Crystal	Space group	Case	Functional	Median optical excitation energy [eV]
CaZnCdWO6	R3	-	SCAN	7.383
orthorhombic copper zinc silicon selenide	Pmn2_1, no. 31	at 0.5 GPa	DFT-PBEsol	4.281
CdAs2	I4122	-1% biaxial strain in the (110) plane	r²SCAN+D3(BJ)	3.398
orthorhombic silicon(IV) selenide	Ibam, no. 72	at 2 GPa	TASK	7.684